| crystal | symmetry | case | functional | remark | result |
|---|---|---|---|---|---|
| Sb-doped 2H-MoSe2 (P63/mmc) with 1% of Se sites substituted (3.2×10²⁰ cm⁻³) | - | layered bulk, neutral dopants in a periodic supercell, undoped r2SCAN+rVV10 lattice parameters, without SOC | TASK on r2SCAN+rVV10 geometries | the same calculation in HSE06 missed its lab check | rigid-band optical mass of the undoped host at the same hole density 0.909 m₀; unscreened free-carrier plasma energy from rigid emptying of the undoped host's valence bands to the same hole concentration 0.700 eV |
| p(2×2)-O on Ru(0001) at a quarter monolayer in hcp hollows | - | band of the rock of CH3 bonded to N (mixed with the antisymmetric N-C stretch of CH3 bonded to N; the 2nd highest in wavenumber of 3 such; 12 modes per cell) at the reacting site after the step Hf(NMe2)4 → Hf(NMe2)3* + NMe2*, lateral cell size 1.0 nm² | r2SCAN+rVV10 | the product may have lower forms | portion of the band attributable to the stated motion 78 % |
| oxygen vacancy (V_O) in the vicinity of the Al2SiO5/GaN(0001) interface | - | 1.1 Å into the amorphous Al2SiO5 from interface 2, the N face, (000-1), of GaN against Al2SiO5, total charge 0, reaction: among the atoms of the O vacancy + H2, a step that breaks Al-Si and H-H and forms Al-H, Al-H, Al-H, O-Si and Si-H | r2SCAN | one path at one site in one model; a more direct path may be much lower; only H's modes are counted, with one too many at the saddle; not checked against measurements | zero-point energy of the transition state minus that of the reactant state, with hydrogen 0.066 eV; zero-point correction to the forward migration or reaction barrier for ²H 0.047 eV; ΔZPE‡_rev (H) -0.020 eV; zero-point energy correction to the reverse barrier for deuterium -0.014 eV; reaction-energy shift from zero-point motion for ¹H 0.086 eV; zero-point energy correction to the reaction energy, with deuterium 0.061 eV |
| SiC | F-43m | interstitial Na at the C core of the 90° Shockley partial, Burgers vector 1/6⟨112⟩, line along ⟨110⟩, glide plane (111), core structure: glide set, with the double-period reconstruction, one defect per 12.3 Å of line | HSE06 on r2SCAN geometries | not checked against measurements | equilibrium charge state q at the dislocation core for E_F = E_VBM + E_g/2 1 e; equilibrium charge state q in the bulk for E_F = E_VBM + E_g/2 1 e |
| gaseous Ga(NH2)2 | - | name: diamidogallium | binary-encounter-Bethe (BEB) theory on G0W0 levels//ωB97X-D3(BJ) | not checked against measurements | E(σ_max) for electron-impact ionization 76 eV |
| amorphous In-Ga-O with In:Ga = 2:1 | - | In atom (bonded to 6 O at 2.11 to 2.25 Å), quenched structure 6, no defects | r2SCAN with semicore states | such values missed their lab check, which had only other elements; a learned potential made the glass | ¹¹⁵In quadrupole coupling C_Q (eQV_zz/h) 44 MHz |
| hydrogenated amorphous silicon, with 10% H (modelled as H12Si108) | - | one Xe atom, at one cell's lowest site, centred 2.82 Å from the nearest atom of the undisturbed glass, closest contact Xe to Si 3.05 Å, at rest | r2SCAN+rVV10 | a learned potential made the glass | net Bader charge of the xenon atom -0.02 e; largest single-atom displacement of the glass network 0.23 Å; host strain energy 0.34 eV |
| SnO2(110) (rutile, fluorinated, F coverage 9.3 nm⁻²) | - | reaction Sn* + 4 F* + 4 HBr(g) → Sn vacancy + SnBr4(g) + 4 HF(g) at a top Sn atom (originally bonded to 5 O and 1 F), lateral cell area of 1.29 nm² | HSE06-D3(BJ)//r2SCAN+rVV10 | r2SCAN+rVV10 missed its lab check on which materials etch; sensitive to the slab's thickness | overall reaction energy per atom removed 3.11 eV |
| gaseous Ti(C5Me5)H3 | - | name: trihydrido(pentamethylcyclopentadienyl)titanium | PBE0-D3(BJ)//ωB97X-D3(BJ) | not checked against measurements | VIE 8.31 eV; IP_ad (cation rearranges during geometry optimization) 7.00 eV; E(neutral) − E(anion) with both at the neutral equilibrium geometry 0.52 eV; adiabatic electron affinity 0.98 eV; anion vertical detachment energy 1.20 eV |
| hydroxylated monoclinic ZrO2(001) slab with 7.5 bridging OH per square nanometre | - | etch step *Zr + *OH + HF(g) + H2O(g) → *Zr-F + H2O(g) + H2O(g) (HF turning OH into H2O, with H2O as the proton's relay), periodic slab with a lateral area of 1.07 nm² | r2SCAN+rVV10 | - | E_HOMO − E_vac of the slab before reaction -7.10 eV; LUMO level of the slab before the etch step (E_vac = 0) -2.71 eV; change in the slab's outward dipole per simulation cell on going from the unreacted surface to the saddle point 0.10 e Å |
| amorphous 1:4:1 indium-gallium-zinc oxide | - | O atom (bonded to 2 In, 1 Ga and 1 Zn; to 1 In, 1 Ga and 1 Zn without the defect; 3.90 Å from the defect) at an O vacancy holding one H (charge -1; as H on metal; the missing O was bonded to 2 Ga; nearest metals Ga at 1.9 Å, Ga at 2.3 Å, Zn at 2.6 Å, Ga at 2.9 Å and Zn at 3.0 Å) | LAK on r2SCAN geometries | such values missed their lab check; a learned potential made the glass; metals trap two of the electrons, and in HSE06 such forms are almost never as stable as charge +1; the sign means little, as η is near 1 | ¹⁷O quadrupolar coupling constant C_Q -3.30 MHz |
| α-quartz SiO2 | P3221 | Al on Si's site next to Ga on Si's site, charge -1, spin 1/2, about C1 symmetry, nucleus: Al with 4 O at 1.70 to 1.82 Å, part of the defect, 1.82 Å from the atom with the most spin | r2SCAN on HSE06 geometries | - | ²⁷Al quadrupolar coupling constant 11.0 MHz; site spin magnetisation (Voronoi-cell integration) -0.009 electrons |
| bare anatase TiO2(001) | - | etch step NF3(g) → 2 F (each on 1 Ti) + NF (on 1 O), with the surface's Ti-O and Ti-O parted (NF3 breaking its N-F bond), 1.28 nm² cell | rev-vdW-DF2//r2SCAN+rVV10 | not checked against measurements; the surface is metastable, as it has a lower form | activation barrier relative to the adsorbed state 0.21 eV; transition-state energy relative to the separated reactants -0.02 eV; activation barrier in the reverse direction 4.65 eV; overall energy barrier (largest energy rise from any state to any later state) 0.21 eV |
| cyclo[CH(CH3)CH2CH2CH2CH2]* + * → cyclo[C(CH3)CH2CH2CH2CH2]* + H* over Rh(100) | - | - | RPBE//rev-vdW-DF2 | not checked against measurements | reaction energy relative to isolated adsorbed species, without coadsorbate interactions 0.51 eV |
| β-Si3N4(0001) with 6.0 NH2 and 6.0 NH per nm² | - | N atom (in C8H20N3W; bonded to 2 H and W) of the adsorbed product of the step N-W(NtBu)2(NMe2)* + NH3 → N-W(NtBu)2(NH2)* + HNMe2 (earlier: W(NtBu)2(NMe2)2 binds at N-H and loses NMe2 as HNMe2), coverage 0.67 per nm² | PBEsol ΔSCF on r2SCAN+rVV10 geometries | its lab check passed, but had no case like this; the product may have lower forms | N 1s BE (vs. E_vac of the adsorbate-free surface, one-point calibration to experiment) 402.61 eV; N 1s core-level shift with respect to the substrate line 2.06 eV |
| surface-fluorinated monoclinic ZrO2(-111) (F coverage: 18.0 atoms/nm²) | - | reaction Zr* + 4 F* + 4 Zn(C2H5)2(g) → Zr vacancy + Zr(C2H5)4(g) + 4 ZnF(C2H5)(g) at a top Zr atom (originally bonded to 6 F; already out on the surface, 6.4 Å from its lattice site), reconstructed surface, 1.33 nm² cell | RPBE//r2SCAN+rVV10 | r2SCAN+rVV10 missed its lab check on which materials etch; the surface has many rebuilt forms, and lower ones may exist; the surface is metastable, as it has a lower form | overall reaction energy per atom removed 6.12 eV |